Relaxed structures from a DFT study of interstitial Fe at the 30° Shockley partial in Ge (Fd-3m)

They can include metastable forms and reference structures, such as a clean host or a free molecule. Learned potentials proposed many of the starting structures, and made any amorphous part.

The defect in the dipole's cell (FeGe576, charge +2, net moment 2.6 μB), relaxed in r2SCAN:
577
Lattice="21.4749 -19.7064 0.976 20.3655 19.7064 -0.8394 0 0 16.0607" pbc="T T T"
Ge 12.51 9.412 -0.345
Ge 28.771 10.256 -0.28
Ge 17.225 6.142 -0.167
Ge 26.493 6.964 -0.191
Ge 19.526 9.416 -0.152
Ge 26.471 9.415 -0.2
Ge 14.857 10.205 -0.228
Ge 14.896 12.671 -0.232
Ge 21.942 2.863 -0.056
Ge 17.279 3.684 -0.097
Ge 24.245 3.688 -0.083
Ge 24.187 6.142 -0.139
Ge 19.546 6.957 -0.137
Ge 21.845 10.234 -0.148
Ge 21.854 12.694 -0.116
Ge 17.222 13.518 -0.12
Ge 24.168 13.515 -0.145
Ge 17.286 15.987 -0.058
Ge 24.206 15.973 -0.075
Ge 19.628 16.813 -0.023
Ge 19.746 -0.413 0.085
Ge 15.199 0.406 0.072
Ge 22.045 0.407 0.061
Ge 12.933 -0.427 0.153
Ge 12.969 -2.897 0.287
Ge 26.881 -2.862 0.259
Ge 29.308 -6.965 0.418
Ge 31.583 -3.628 0.433
Ge 10.746 -6.298 0.461
Ge 31.64 -6.119 0.509
Ge 10.739 -3.892 0.459
Ge 8.409 -7.019 0.584
Ge 6.142 -2.893 0.701
Ge 33.943 -2.881 0.796
Ge 6.206 -0.407 0.878
Ge 3.949 0.43 0.98
Ge 41.298 -0.421 1.117
Ge 39.014 0.431 1.169
Ge 4.234 2.887 1.208
Ge 34.223 -0.425 1.305
Ge 6.601 3.686 1.283
Ge 6.644 6.151 1.37
Ge 34.544 3.799 1.472
Ge 34.583 6.237 1.54
Ge 8.992 6.928 1.58
Ge 11.331 10.234 1.637
Ge 32.254 3.003 1.722
Ge 13.711 6.134 1.744
Ge 29.957 7.015 1.674
Ge 29.943 9.454 1.696
Ge 9.6 -0.651 1.793
Ge 11.434 2.811 1.752
Ge 13.754 3.669 1.83
Ge 27.666 6.159 1.804
Ge 16.04 6.952 1.825
Ge 16.032 9.415 1.803
Ge 25.313 10.229 1.817
Ge 25.313 12.679 1.844
Ge 18.458 2.863 1.935
Ge 25.417 2.869 1.924
Ge 20.77 3.681 1.94
Ge 27.71 3.704 1.859
Ge 20.712 6.138 1.88
Ge 23.025 6.956 1.87
Ge 23.002 9.411 1.856
Ge 18.359 10.232 1.852
Ge 18.38 12.695 1.886
Ge 20.703 13.519 1.901
Ge 30.097 -0.386 2.012
Ge 25.554 0.413 2.016
Ge 20.755 15.979 1.98
Ge 23.077 16.809 1.956
Ge 16.286 -0.417 2.133
Ge 23.253 -0.414 2.058
Ge 11.748 0.385 2.134
Ge 18.586 0.408 2.09
Ge 18.774 -16.802 2.195
Ge 21.097 -15.978 2.178
Ge 21.066 -3.685 2.208
Ge 16.42 -2.873 2.225
Ge 23.379 -2.869 2.211
Ge 21.143 -13.518 2.255
Ge 16.531 -12.675 2.311
Ge 23.469 -12.704 2.268
Ge 16.527 -10.225 2.337
Ge 23.482 -10.241 2.3
Ge 18.84 -9.412 2.297
Ge 25.81 -9.431 2.345
Ge 18.813 -6.957 2.282
Ge 25.795 -6.966 2.322
Ge 14.172 -6.16 2.349
Ge 21.127 -6.142 2.269
Ge 14.127 -3.706 2.292
Ge 28.066 -3.68 2.314
Ge 28.123 -6.146 2.4
Ge 9.581 -3.006 2.433
Ge 30.382 -2.815 2.385
Ge 32.252 0.647 2.367
Ge 30.477 -10.296 2.508
Ge 11.895 -9.454 2.459
Ge 11.88 -7.015 2.481
Ge 32.796 -6.993 2.561
Ge 7.254 -6.215 2.61
Ge 7.277 -3.776 2.655
Ge 35.182 -6.347 2.774
Ge 35.101 -3.924 2.771
Ge 7.58 0.378 2.802
Ge 37.665 -2.882 2.96
Fe 35.52 -1.653 3.039
Ge 2.834 -0.424 2.981
Ge 0.55 0.422 3.046
Ge 37.97 -0.401 3.217
Ge 7.801 2.825 3.273
Ge 35.715 0.641 3.379
Ge 35.707 3.082 3.472
Ge 10.174 6.078 3.624
Ge 33.428 7.022 3.575
Ge 10.173 3.582 3.686
Ge 31.097 3.888 3.697
Ge 31.092 6.297 3.694
Ge 12.51 6.93 3.725
Ge 12.511 9.413 3.679
Ge 28.788 10.24 3.734
Ge 26.505 6.97 3.821
Ge 26.478 9.421 3.814
Ge 14.853 10.216 3.804
Ge 14.949 2.854 3.882
Ge 28.867 2.893 3.865
Ge 17.272 3.677 3.921
Ge 24.253 3.685 3.93
Ge 17.218 6.137 3.851
Ge 24.199 6.142 3.874
Ge 19.54 6.954 3.879
Ge 19.525 9.415 3.863
Ge 21.845 10.235 3.866
Ge 14.889 12.687 3.86
Ge 21.861 12.695 3.897
Ge 17.222 13.515 3.896
Ge 24.179 13.516 3.868
Ge 24.228 15.976 3.935
Ge 28.912 0.423 3.997
Ge 21.95 2.864 3.957
Ge 17.282 15.979 4.005
Ge 19.617 16.812 4.006
Ge 19.794 -0.411 4.087
Ge 26.644 -0.411 4.076
Ge 15.074 0.402 4.121
Ge 22.094 0.409 4.063
Ge 22.225 -16.812 4.181
Ge 24.563 -15.983 4.2
Ge 17.685 -15.938 4.238
Ge 17.593 -3.691 4.233
Ge 24.555 -3.691 4.244
Ge 19.896 -2.867 4.204
Ge 12.766 -0.453 4.232
Ge 17.688 -13.486 4.304
Ge 24.622 -13.521 4.281
Ge 20.004 -12.682 4.273
Ge 26.961 -12.713 4.343
Ge 20 -10.226 4.303
Ge 22.32 -9.417 4.304
Ge 15.345 -6.965 4.345
Ge 22.294 -6.959 4.287
Ge 17.651 -6.145 4.291
Ge 24.615 -6.149 4.314
Ge 12.97 -2.9 4.309
Ge 26.868 -2.86 4.283
Ge 13.068 -10.253 4.436
Ge 26.984 -10.242 4.367
Ge 15.368 -9.415 4.355
Ge 29.328 -6.947 4.435
Ge 29.324 -9.433 4.487
Ge 10.699 -6.168 4.485
Ge 31.67 -6.096 4.536
Ge 10.681 -3.706 4.491
Ge 31.658 -3.596 4.454
Ge 8.406 -7.019 4.601
Ge 6.186 -2.923 4.706
Ge 6.403 -0.456 4.823
Ge 34.051 -2.857 4.868
Ge 4.102 0.411 4.943
Ge 32.321 0.636 4.923
Ge 41.245 -0.423 5.185
Ge 4.258 2.88 5.212
Ge 34.465 -0.41 5.295
Ge 38.968 0.446 5.3
Ge 6.618 3.682 5.278
Ge 6.658 6.152 5.375
Ge 34.567 3.82 5.531
Ge 32.288 2.99 5.604
Ge 34.59 6.252 5.569
Ge 9.003 6.939 5.59
Ge 29.953 7.02 5.742
Ge 29.942 9.457 5.739
Ge 11.344 10.268 5.654
Ge 11.403 2.793 5.783
Ge 13.7 6.121 5.766
Ge 27.66 6.161 5.827
Ge 16.034 6.941 5.843
Ge 16.03 9.406 5.823
Ge 25.312 10.226 5.833
Ge 30.269 -0.366 5.926
Ge 18.463 2.864 5.947
Ge 25.413 2.871 5.948
Ge 13.737 3.65 5.851
Ge 27.705 3.707 5.87
Ge 20.715 6.139 5.892
Ge 23.027 6.955 5.88
Ge 23.001 9.41 5.87
Ge 18.358 10.228 5.867
Ge 18.383 12.691 5.901
Ge 25.308 12.676 5.865
Ge 20.708 13.517 5.913
Ge 20.773 3.682 5.952
Ge 20.77 15.977 5.992
Ge 23.093 16.81 5.965
Ge 16.324 -0.419 6.098
Ge 23.226 -0.414 6.106
Ge 18.615 0.41 6.071
Ge 25.517 0.414 6.08
Ge 18.768 -16.79 6.246
Ge 21.093 -15.971 6.205
Ge 21.064 -3.686 6.227
Ge 16.425 -2.874 6.231
Ge 23.374 -2.869 6.231
Ge 21.142 -13.512 6.277
Ge 16.538 -12.668 6.329
Ge 23.467 -12.695 6.289
Ge 23.484 -10.233 6.317
Ge 18.842 -9.409 6.316
Ge 18.812 -6.955 6.303
Ge 25.805 -6.956 6.336
Ge 21.125 -6.142 6.289
Ge 14.133 -3.709 6.313
Ge 28.095 -3.661 6.324
Ge 11.575 0.359 6.256
Ge 16.529 -10.219 6.355
Ge 11.895 -9.457 6.448
Ge 25.815 -9.422 6.363
Ge 11.885 -7.021 6.444
Ge 14.178 -6.163 6.357
Ge 28.137 -6.132 6.413
Ge 30.43 -2.802 6.395
Ge 30.492 -10.281 6.523
Ge 32.833 -6.951 6.588
Ge 7.247 -6.22 6.632
Ge 9.548 -2.996 6.582
Ge 7.254 -3.784 6.704
Ge 35.174 -6.156 6.809
Ge 35.233 -3.682 6.894
Ge 2.911 -0.423 6.94
Ge 7.393 0.417 6.926
Ge 37.59 -2.879 6.981
Ge 0.627 0.422 7.021
Ge 9.53 -0.644 7.256
Ge 37.755 -0.414 7.265
Ge 7.766 2.849 7.307
Ge 35.459 0.453 7.398
Ge 35.667 2.924 7.494
Ge 10.166 6.086 7.643
Ge 33.428 7.031 7.599
Ge 10.155 3.592 7.707
Ge 31.157 3.702 7.698
Ge 31.14 6.167 7.701
Ge 12.505 6.937 7.74
Ge 12.513 9.421 7.69
Ge 26.493 6.965 7.839
Ge 26.471 9.415 7.83
Ge 14.852 10.233 7.81
Ge 28.771 10.256 7.75
Ge 14.881 12.705 7.836
Ge 14.964 2.853 7.894
Ge 28.868 2.896 7.874
Ge 17.28 3.683 7.934
Ge 24.244 3.688 7.947
Ge 17.226 6.141 7.866
Ge 24.188 6.143 7.891
Ge 19.546 6.957 7.893
Ge 19.527 9.417 7.88
Ge 21.846 10.234 7.882
Ge 21.854 12.693 7.915
Ge 17.22 13.516 7.905
Ge 24.169 13.515 7.886
Ge 29.075 0.448 7.951
Ge 21.942 2.863 7.974
Ge 17.286 15.978 7.991
Ge 24.209 15.972 7.958
Ge 19.624 16.811 8.01
Ge 19.746 -0.414 8.114
Ge 26.766 -0.408 8.057
Ge 15.199 0.405 8.102
Ge 22.045 0.407 8.09
Ge 22.244 -16.811 8.191
Ge 24.579 -15.985 8.204
Ge 19.887 -2.869 8.221
Ge 12.934 -0.427 8.183
Ge 17.62 -15.963 8.266
Ge 17.666 -13.506 8.327
Ge 24.631 -13.523 8.289
Ge 19.986 -12.694 8.292
Ge 19.997 -10.235 8.319
Ge 22.317 -9.419 8.321
Ge 22.299 -6.959 8.302
Ge 17.64 -6.144 8.308
Ge 24.622 -6.145 8.327
Ge 17.584 -3.688 8.25
Ge 24.565 -3.685 8.256
Ge 12.969 -2.897 8.317
Ge 26.887 -2.861 8.294
Ge 26.97 -12.72 8.353
Ge 26.988 -10.247 8.38
Ge 15.362 -9.42 8.374
Ge 15.333 -6.969 8.364
Ge 13.049 -10.23 8.457
Ge 29.324 -9.433 8.501
Ge 29.326 -6.948 8.452
Ge 10.746 -6.298 8.492
Ge 10.74 -3.892 8.489
Ge 31.664 -3.596 8.487
Ge 8.409 -7.019 8.614
Ge 31.66 -6.091 8.553
Ge 6.144 -2.892 8.732
Ge 34.035 -2.834 8.9
Ge 6.209 -0.407 8.909
Ge 3.953 0.432 9.012
Ge 41.303 -0.423 9.15
Ge 39.021 0.423 9.223
Ge 4.237 2.89 9.24
Ge 6.605 3.69 9.314
Ge 34.259 -0.391 9.399
Ge 6.649 6.157 9.401
Ge 34.563 3.775 9.541
Ge 34.587 6.215 9.58
Ge 8.998 6.941 9.61
Ge 29.957 7.014 9.705
Ge 29.943 9.454 9.727
Ge 11.345 10.267 9.667
Ge 9.601 -0.65 9.823
Ge 11.434 2.812 9.782
Ge 32.26 3.001 9.755
Ge 13.712 6.135 9.773
Ge 27.666 6.159 9.835
Ge 16.03 9.42 9.831
Ge 25.313 10.229 9.848
Ge 13.755 3.67 9.86
Ge 27.71 3.704 9.89
Ge 20.713 6.139 9.911
Ge 16.04 6.955 9.854
Ge 23.026 6.956 9.9
Ge 23.002 9.411 9.887
Ge 18.357 10.235 9.882
Ge 18.376 12.698 9.916
Ge 25.314 12.679 9.874
Ge 20.701 13.518 9.931
Ge 30.091 -0.392 10.048
Ge 25.552 0.413 10.045
Ge 18.459 2.862 9.965
Ge 25.417 2.869 9.954
Ge 20.771 3.681 9.971
Ge 20.755 15.977 10.011
Ge 23.077 16.809 9.988
Ge 23.252 -0.414 10.087
Ge 18.587 0.408 10.12
Ge 18.771 -16.809 10.238
Ge 21.093 -15.98 10.211
Ge 21.065 -3.686 10.237
Ge 23.376 -2.869 10.239
Ge 16.286 -0.417 10.163
Ge 11.749 0.386 10.164
Ge 21.143 -13.521 10.287
Ge 16.527 -12.676 10.349
Ge 23.468 -12.705 10.299
Ge 23.482 -10.242 10.33
Ge 18.838 -9.413 10.329
Ge 18.813 -6.959 10.313
Ge 21.126 -6.143 10.3
Ge 14.127 -3.706 10.323
Ge 28.081 -3.68 10.344
Ge 16.42 -2.873 10.256
Ge 16.526 -10.227 10.371
Ge 25.811 -9.43 10.375
Ge 25.797 -6.966 10.352
Ge 14.172 -6.159 10.38
Ge 28.125 -6.146 10.431
Ge 30.402 -2.819 10.419
Ge 32.239 0.645 10.396
Ge 30.491 -10.28 10.539
Ge 11.894 -9.452 10.495
Ge 11.88 -7.014 10.514
Ge 9.582 -3.006 10.464
Ge 32.841 -6.953 10.595
Ge 7.255 -6.215 10.641
Ge 7.279 -3.776 10.686
Ge 35.189 -6.168 10.807
Ge 7.581 0.378 10.834
Ge 35.239 -3.7 10.888
Ge 37.607 -2.895 10.978
Ge 2.837 -0.425 11.011
Ge 0.554 0.42 11.077
Ge 37.896 -0.438 11.215
Ge 35.64 0.4 11.317
Ge 7.802 2.825 11.303
Ge 35.701 2.887 11.49
Ge 33.43 7.015 11.607
Ge 10.173 3.584 11.716
Ge 31.098 3.888 11.727
Ge 10.175 6.08 11.653
Ge 31.092 6.295 11.725
Ge 12.513 9.418 11.703
Ge 12.51 6.934 11.753
Ge 26.477 9.421 11.845
Ge 14.851 10.231 11.825
Ge 28.788 10.239 11.765
Ge 14.875 12.703 11.849
Ge 14.949 2.854 11.912
Ge 28.868 2.893 11.894
Ge 17.272 3.676 11.95
Ge 17.219 6.136 11.877
Ge 24.199 6.142 11.905
Ge 19.54 6.956 11.909
Ge 26.505 6.97 11.851
Ge 19.524 9.418 11.893
Ge 21.845 10.235 11.897
Ge 21.86 12.695 11.927
Ge 17.212 13.515 11.926
Ge 24.178 13.516 11.898
Ge 28.901 0.422 12.025
Ge 21.95 2.864 11.988
Ge 24.253 3.685 11.96
Ge 17.268 15.977 12.01
Ge 24.229 15.975 11.965
Ge 19.606 16.809 12.032
Ge 19.795 -0.411 12.117
Ge 26.637 -0.412 12.105
Ge 22.094 0.409 12.093
Ge 22.224 -16.814 12.211
Ge 24.562 -15.985 12.23
Ge 19.896 -2.868 12.234
Ge 15.074 0.403 12.151
Ge 17.636 -15.975 12.266
Ge 17.674 -13.517 12.334
Ge 24.622 -13.523 12.311
Ge 19.989 -12.697 12.303
Ge 19.994 -10.238 12.333
Ge 22.314 -9.424 12.333
Ge 22.29 -6.965 12.317
Ge 24.611 -6.153 12.342
Ge 17.651 -6.145 12.321
Ge 17.593 -3.691 12.263
Ge 24.551 -3.694 12.27
Ge 12.97 -2.899 12.34
Ge 26.863 -2.863 12.305
Ge 12.766 -0.452 12.262
Ge 26.96 -12.714 12.373
Ge 26.984 -10.244 12.397
Ge 15.367 -9.415 12.387
Ge 15.344 -6.965 12.376
Ge 13.068 -10.259 12.468
Ge 29.323 -9.434 12.516
Ge 29.328 -6.951 12.464
Ge 10.698 -6.166 12.516
Ge 10.682 -3.704 12.522
Ge 31.678 -3.606 12.493
Ge 8.406 -7.019 12.631
Ge 31.666 -6.099 12.559
Ge 6.187 -2.923 12.737
Ge 34.068 -2.859 12.89
Ge 6.404 -0.457 12.854
Ge 4.102 0.41 12.974
Ge 32.307 0.636 12.963
Ge 41.234 -0.425 13.207
Ge 4.258 2.879 13.242
Ge 34.443 -0.429 13.29
Ge 38.949 0.419 13.281
Ge 6.618 3.68 13.308
Ge 6.657 6.149 13.404
Ge 34.584 3.776 13.516
Ge 32.289 2.989 13.633
Ge 34.594 6.215 13.588
Ge 9.002 6.935 13.619
Ge 11.342 10.26 13.68
Ge 11.402 2.793 13.812
Ge 13.7 6.12 13.792
Ge 29.953 7.02 13.771
Ge 16.031 9.402 13.837
Ge 29.942 9.457 13.769
Ge 13.736 3.65 13.88
Ge 27.704 3.707 13.898
Ge 20.715 6.139 13.922
Ge 27.66 6.161 13.857
Ge 16.034 6.939 13.868
Ge 23.027 6.955 13.91
Ge 23.001 9.41 13.9
Ge 18.357 10.231 13.898
Ge 25.312 10.225 13.863
Ge 18.38 12.696 13.928
Ge 25.308 12.675 13.895
Ge 20.707 13.516 13.943
Ge 30.257 -0.366 13.953
Ge 18.463 2.864 13.977
Ge 25.412 2.87 13.978
Ge 20.774 3.682 13.983
Ge 20.766 15.977 14.015
Ge 23.09 16.81 13.992
Ge 16.324 -0.418 14.128
Ge 23.224 -0.415 14.137
Ge 18.615 0.41 14.102
Ge 25.515 0.414 14.11
Ge 21.081 -15.981 14.232
Ge 18.757 -16.813 14.258
Ge 21.136 -13.521 14.304
Ge 23.461 -12.701 14.317
Ge 23.48 -10.239 14.346
Ge 18.839 -9.414 14.345
Ge 18.811 -6.959 14.333
Ge 21.123 -6.145 14.318
Ge 14.133 -3.709 14.344
Ge 21.062 -3.688 14.256
Ge 28.078 -3.668 14.345
Ge 16.425 -2.874 14.262
Ge 23.373 -2.871 14.258
Ge 11.574 0.359 14.286
Ge 16.532 -12.676 14.352
Ge 16.527 -10.226 14.383
Ge 25.81 -9.427 14.391
Ge 25.798 -6.961 14.365
Ge 14.177 -6.162 14.387
Ge 28.129 -6.139 14.438
Ge 30.402 -2.807 14.399
Ge 11.895 -9.456 14.476
Ge 11.884 -7.019 14.474
Ge 30.489 -10.286 14.552
Ge 32.828 -6.961 14.608
Ge 9.548 -2.995 14.613
Ge 7.247 -6.221 14.662
Ge 7.254 -3.784 14.735
Ge 35.174 -6.175 14.82
Ge 35.224 -3.708 14.906
Ge 37.579 -2.887 14.998
Ge 2.904 -0.423 14.968
Ge 0.618 0.42 15.044
Ge 7.392 0.415 14.956
Ge 9.53 -0.644 15.287
Ge 37.752 -0.421 15.271
Ge 7.765 2.847 15.337
Ge 35.454 0.435 15.387
Ge 35.658 2.909 15.512
Ge 33.429 7.027 15.609
Ge 10.154 3.589 15.738
Ge 31.156 3.704 15.721
Ge 10.164 6.081 15.672
Ge 31.14 6.168 15.731
Ge 12.504 6.93 15.769
Ge 14.963 2.854 15.924
Ge 28.867 2.897 15.902
Ge 29.072 0.449 15.977
Ge 26.764 -0.409 16.088
Ge 22.24 -16.814 16.216
Ge 24.576 -15.988 16.233
Ge 17.614 -15.976 16.282
Ge 17.662 -13.515 16.348
Ge 24.626 -13.527 16.318
Ge 19.982 -12.7 16.32
Ge 19.995 -10.239 16.348
Ge 22.297 -6.962 16.332
Ge 17.64 -6.144 16.338
Ge 17.585 -3.688 16.28
Ge 24.56 -3.686 16.285
Ge 19.888 -2.869 16.251
Ge 26.965 -12.726 16.382
Ge 26.98 -10.255 16.409
Ge 15.362 -9.421 16.401
Ge 22.315 -9.422 16.35
Ge 15.333 -6.97 16.393
Ge 24.619 -6.147 16.357
Ge 13.049 -10.233 16.48
Ge 29.315 -9.447 16.529
